| crystal | symmetry | case | method | conduction band minimum below the vacuum level [eV] |
|---|---|---|---|---|
| CaMnSi2O6 | C2/c | (11-1) surface, ending in CaO over Si, from the bulk band edges | HSE06 | 0.7 |